DFT results

## PdRuCr2Nb4 (#6)
DFT (PBEsol) results
mass density: 9.268 g/cm3
nearest-neighbor distance averaged over all atoms: 2.517 Å
a: 4.932 Å
length of lattice vector b: 5.017 Å
lattice constant c: 4.946 Å
∠(a, c) of the conventional cell: 90.25 degrees

## Al6Ag6WMoTi2 (#69)
DFT (PBEsol) results
mass density: 7.731 g/cm3
nearest-neighbor distance averaged over all atoms: 2.745 Å
a: 7.976 Å
length of lattice vector b: 8.211 Å
lattice constant c: 15.54 Å
mean Mo–neighbor distance (12 nearest neighbors): 2.803 Å

## Bi4GaAl3S8 (#2)
DFT (PBEsol) results
mass density: 5.920 g/cm3
nearest-neighbor distance averaged over all atoms: 2.493 Å
a: 7.021 Å
length of lattice vector b: 7.026 Å
lattice constant c: 8.402 Å
mean Al–neighbor distance (6 nearest neighbors): 2.407 Å

## Al5PSb3As (#8)
DFT (PBEsol) results
mass density: 3.874 g/cm3
nearest-neighbor distance averaged over all atoms: 2.494 Å
a: 21.76 Å
length of lattice vector b: 4.192 Å
lattice constant c: 5.919 Å
∠(a, c) of the conventional cell: 105.8 degrees

## ordered Hf0.25Zr0.75S2 (#8)
r2SCAN+D3(BJ) results
mass density: 4.294 g/cm3
nearest-neighbor distance averaged over all atoms: 2.551 Å
a: 24.46 Å
length of lattice vector b: 3.660 Å
lattice constant c: 6.338 Å
∠(a, c) of the conventional cell: 105.0 degrees

## Hg2ZnMg3Sr3Ba3N3 (#47)
DFT (PBEsol) results
mass density: 5.499 g/cm3
nearest-neighbor distance averaged over all atoms: 2.615 Å
a: 4.143 Å
length of lattice vector b: 5.483 Å
lattice constant c: 16.70 Å
mean Zn–neighbor distance (8 nearest neighbors): 3.403 Å

## Al3Tl6AgMg2Ca3 (#22)
r2SCAN meta-GGA results
mass density: 6.952 g/cm3
nearest-neighbor distance averaged over all atoms: 2.937 Å
a: 6.329 Å
length of lattice vector b: 12.64 Å
lattice constant c: 18.91 Å
mean Mg–neighbor distance (8 nearest neighbors): 2.993 Å

## VAgO3 (#204)
r2SCAN meta-GGA results
mass density: 6.623 g/cm3
nearest-neighbor distance averaged over all atoms: 1.993 Å
a: 7.458 Å
mean Ag–neighbor distance (4 nearest neighbors): 2.363 Å
observed: VAgO3 (orthorhombic): density 5200 kg/m³, or 5.2 g/cm³